- Si<sub>3</sub>Ge in the P-4m2 structure with 0.694% substitution of Si by N (2.5×10²⁰ cm⁻³), ordered-alloy host, neutral dopant superlattice, 4 Si nearest neighbors, lattice fixed at the undoped r2SCAN value, C<sub>s</sub> site, without SOC: TASK on r2SCAN geometries (remark: not checked against measurements) energy of the conduction valley at 0.33 of the way from Γ to Z relative to the band edge (undoped host) 0.254 eV, change on doping in the energy of the conduction valley at 0.33 of the way from Γ to Z relative to the band edge 0.024 eV
- Si3Ge (P-4m2) with Te on 1.56% of the Ge sites (1.9×10²⁰ cm⁻³), ordered alloy, periodic array of neutral dopants, at the undoped r2SCAN lattice, no spin-orbit coupling: DFT (r2SCAN) (remark: not checked against measurements; its carriers are neither clearly free nor bound) energy of the conduction valley at 0.33 of the way from Γ to Z relative to the band edge (undoped host) 0.189 eV